- orthorhombic La6Co6Ni6As11P (No. 21): GGA-PBEsol density of states within about 0.4 eV of the Fermi level 0.607 states/eV per atom
- tetragonal NbPd2Al (No. 123), Ge_Al center, 1 in every 8 substituted: HSE12s (remark: doubtful: the average over energy may be far from the value at the Fermi level itself, and can even change the other way) density of states within about 0.4 eV of the Fermi level 0.508 states/eV per atom
- orthorhombic ordered Ta0.625Nb0.375W (No. 35), Hf_Ta center (site 5 of 5), 20% Hf doping: LDA+SOC density of states within about 0.4 eV of the Fermi level 0.790 states/eV per atom
- tetragonal Sc2TiInO (No. 123), W_Ti center, 1 in every 6 substituted: r²SCAN density of states within about 0.4 eV of the Fermi level 0.628 states/eV per atom, spin polarisation near the Fermi level 11.01 %, net spin moment of the cell 6.731 μB, largest spin moment on one atom 0.783 μB